Computed values

bare iridium (111) substrate, band of the C-O stretch of CO bonded to Co and Ir (one mode per cell) at the reacting site after the step CoCp(CO)2 → Co(C5H5)(CO)* + CO*, 1.0 nm² cell / r2SCAN+rVV10 (remark: not checked against measurements; the product may have lower forms) / IIR per cell (E ⊥ surface): 70 km/mol
amorphous indium gallium zinc oxide with an atomic ratio of In:Ga:Zn = 2:1:1, In atom (bonded to 6 O; 3.85 Å from the defect) at an O vacancy with one H 2.6 Å away (charge -1; as H on metal; the missing O was bonded to 2 In and 2 Zn; the metals nearest to the vacant site are Zn at 1.6 Å, In at 1.9 Å, In at 2.1 Å, Zn at 2.5 Å and Zn at 3.5 Å) / r2SCAN meta-GGA (remark: such values missed their lab check, which had only other elements; a learned potential made the glass; metals trap two of the electrons, and in HSE06 such forms are almost never as stable as charge +1) / ¹¹⁵In C_Q: -89 MHz / quadrupole asymmetry parameter η: 0.48